GAM predicts that Ca2OPo (space group P4/nmm) has a Voigt–Reuss–Hill shear modulus of 22.90 GPa, an E_Hill of 58.22 GPa, an elastic stiffness constant C11 of 76.83 GPa, an elastic stiffness constant C12 of 55.87 GPa and an elastic stiffness constant C13 of 15.36 GPa. MACE-MPA-0+D3(BJ) (machine-learned potential) predicts that As4Se3 (space group R-3m) has a Voigt–Reuss–Hill shear modulus of 24.69 GPa, an E_Hill of 64.21 GPa, an elastic stiffness constant C11 of 109.9 GPa, an elastic stiffness constant C12 of 41.07 GPa, an elastic stiffness constant C13 of 41.28 GPa and an elastic stiffness constant C33 of 52.16 GPa. GGA-PBEsol predicts that GeSnO3 (space group R-3) has a Voigt–Reuss–Hill shear modulus of 16.21 GPa, an E_Hill of 41.90 GPa, an elastic stiffness constant C11 of 157.3 GPa, an elastic stiffness constant C12 of 54.09 GPa and an elastic stiffness constant C13 of 8.62 GPa. HSE predicts that LuTaN2 (space group P63/mmc) has a Voigt–Reuss–Hill shear modulus of 202.0 GPa, an E_Hill of 488.2 GPa, an elastic stiffness constant C11 of 542.0 GPa, an elastic stiffness constant C12 of 150.5 GPa, an elastic stiffness constant C13 of 137.8 GPa and an elastic stiffness constant C33 of 573.4 GPa. SevenNet-0 (machine-learned potential) gives CuBa4 (space group Pm-3m) a Voigt–Reuss–Hill shear modulus of 5.50 GPa, an E_Hill of 14.76 GPa, an elastic stiffness constant C11 of 24.26 GPa, an elastic stiffness constant C12 of 11.13 GPa, an elastic stiffness constant C44 of 4.89 GPa and a Poisson's ratio (Hill) of 0.341. rVV10 predicts that SnGeAs2Se2 (space group Pnna) has a Voigt–Reuss–Hill shear modulus of 10.76 GPa, an E_Hill of 28.38 GPa, a highest zone-center phonon frequency of the computed cell of 274.7 1/cm, a ΔE_mix vs. Pnna GeAsSe and Pnna SnAsSe of 6.668 meV per atom and a Poisson's ratio (Hill) of 0.318. PET-OMAD-S (machine-learned potential) gives Cs2Y2MgZnSe6 (space group Amm2) a Voigt–Reuss–Hill shear modulus of 14.83 GPa, an E_Hill of 37.03 GPa, a highest zone-center phonon frequency of the computed cell of 337.6 1/cm, a ΔE_mix vs. Cmcm CsYZnSe3 and Cmcm CsYMgSe3 of 0.976 meV per atom, a Poisson's ratio (Hill) of 0.249 and a polycrystalline longitudinal sound velocity of 3.079 km s⁻¹. SevenNet-0 (machine-learned potential) predicts that AlHf4P (space group I422) has a Voigt–Reuss–Hill shear modulus of 48.56 GPa, an E_Hill of 129.3 GPa, an elastic stiffness constant C11 of 196.4 GPa, an elastic stiffness constant C12 of 97.66 GPa, an elastic stiffness constant C13 of 97.73 GPa and an elastic stiffness constant C33 of 175.6 GPa.